Computed values

vdW-DF-cx gives monoclinic NbTaS$_{2}$Cl$_{2}$ [Pm] a density of 5.96 g/cm³ and an energy above competing phases of 27 meV/atom.

r²SCAN+rVV10 predicts that Bi2I5Cl [Cm] has an energy above competing phases of 44 meV/atom.